DFT results

crystal & space group & method & remark & result \\
\hline
tetragonal AuZrSc$_2$N & P4/mmm & r2SCAN & metallic, and in good metals electrons carry most of the heat & B/G 1.63; longitudinal wave velocity 5.87 km s⁻¹; speed of sound (transverse waves) 3.41 km s⁻¹; mean sound velocity v$_m$ 3.78 km s⁻¹; T$_{Debye}$ 438 K; glass limit of κ$_{lat}$ 1.1 W/mK \\
rhombohedral Ti$_2$Pb$_2$BaO$_7$ & R32 & r2SCAN shifted to the HSE06 gap & - & ordinary refractive index at 589 nm 2.08; refractive index for 589 nm light polarised parallel to the c-axis 1.96 \\
orthorhombic GaAu$_4$La & Cmcm & r2SCAN & - & reflectance (λ = 450 nm) 50 %; reflectance (λ = 550 nm) 62 %; reflectance (λ = 633 nm) 68 %; reflectance (λ = 650 nm) 68 % \\
orthorhombic ScMn$_2$O$_5$ & Pbam & r2SCAN+U shifted to the HSE06 gap & - & refractive index n along [100] at λ = 589 nm 2.28; refractive index along the b axis at 589 nm 2.41; refractive index for 589 nm light polarised parallel to the c-axis 2.46 \\
orthorhombic Bi$_2$Sc$_3$Sb & Immm & r2SCAN+rVV10 & - & unscreened plasma frequency 2.60 eV; Fermi velocity v$_F$ (rms) 6.70 ×10⁵ m/s; product of resistivity and mean free path 49.8 ×10⁻¹⁶ Ω m²; ħω_p,min 2.57 eV; Drude plasma energy (maximum over directions) 2.63 eV; product of bulk resistivity and mean free path (ρ$_{0λ}$) along the optimal axis 49.1 ×10⁻¹⁶ Ω m² \\
tetragonal GaPt$_4$Ge & P4/mmm & r2SCAN & - & number of electrons in occupied 4s states per Ge atom 1.4; E$_F$-referenced center of mass of the occupied Ge 4s partial DOS -10.37 eV; number of electrons in occupied 4p states per Ge atom 2.8; E$_F$-referenced center of mass of the occupied Ge 4p partial DOS -5.45 eV \\
Ti4SiN2 & Cmcm & r2SCAN & - & elastic constant C$_{11}$ 320 GPa; elastic constant C$_{12}$ 146 GPa; elastic constant C$_{13}$ 142 GPa; elastic constant C$_{22}$ 310 GPa; elastic constant C$_{23}$ 146 GPa; elastic constant C$_{33}$ 355 GPa \\
monoclinic PuCs$_2$S$_3$ & P2$_1$/m & r2SCAN+rVV10 & - & Pu local moment 4.00 μB \\
tetragonal CrIn$_2$ZnF$_6$ & I4/mmm & r2SCAN+U & - & conduction-band effective mass 0.45 mₑ \\
orthorhombic GaRu$_2$Y$_6$ & Immm & r2SCAN & - & d$_{NN}$(Ru–Ru) 2.55 Å; minimum yttrium–ruthenium bond distance d$_{min}$ 2.73 Å; minimum ruthenium–gallium bond distance d$_{min}$ 3.09 Å; minimum yttrium–gallium bond distance d$_{min}$ 3.11 Å \\
orthorhombic AgLa$_2$O & Cmcm & r2SCAN & - & number of electrons in occupied 2p states per O atom 4.7; E$_F$-referenced center of mass of the occupied O 2p partial DOS -5.07 eV \\
rhombohedral Sr$_3$P$_2$S$_8$ & R-3c & r2SCAN & - & r2SCAN gap without SOC 3.18 eV \\